{"formula": "silicon dangling bond with three carbon back bonds near the interface between SiO₂ and the polar surfaces of 4H-SiC", "case": "0.8 Å into the 4H-SiC from interface 1, the Si face, (0001), of 4H-SiC against SiO2, total charge +1, reaction: Si-H + H in a bond of the channel → bare Si + H2", "xc": "HISS", "remark": "one path at one site in one model; the H2 is bound to the site; an end point may not be fully relaxed; the same calculation in HSE06 missed its lab check", "energy of the initial state relative to the neutral dangling bond alone, H2 in the gas and a hole at the valence edge of 4H-SiC [eV]": -1.42, "energy of the transition state relative to the neutral dangling bond alone, H2 in the gas and a hole at the valence edge of 4H-SiC [eV]": -0.77, "energy of the final state relative to the neutral dangling bond alone, H2 in the gas and a hole at the valence edge of 4H-SiC [eV]": -1.75}